reactant complex (RC) for the ligand-exchange reaction ScCl$_{3}$ + SiH$_{2}$Cl$_{2}$ → ScHCl$_{2}$ + SiHCl$_{3}$ in the gas phase, spin singlet; ωB97X-D3(BJ); Si-Cl distance (bond that the reaction forms) 3.30 Å; Si-Cl Mayer bond order (bond that the reaction forms) 0.07
gaseous SiCl2(NMe2)2; PBE0-D3(BJ); Si-Cl distance (centre to ligand) 2.062 Å; Si-N distance (centre to ligand) 1.693 Å; intrinsic atomic orbital charge on the central Si 1.32 e; Bader charge on the central Si 3.06 e
second transition state in the aqueous cleavage of the Si-Cl bond of SiH3-Cl by acid hydrolysis with H3O⁺, 3 further explicit waters, etchant at 1 mol/L, associative path; at this point: Si-Cl breaks and H transfer; B3LYP-D4/C-PCM; Si-Cl distance (bond to the leaving group) 2.807 Å; magnitude of the imaginary frequency 538 cm-1
gaseous SiCl2(OMe2)⁺, doublet, cation of: dichloro(dimethyl ether)silicon; ωB97X-D3(BJ); Si-Cl distance (center to ligand) 1.999 Å; Si-O distance 1.784 Å; Cl-Si-Cl angle 114 degrees; Cl-Si-O angle 104 degrees